Calculated properties

ZrSeTe in C2/m was studied in r2SCAN+rVV10 (remark: without LO-TO splitting), where its highest phonon wavenumber at q = 0 (without LO–TO splitting) equals 237 cm⁻¹.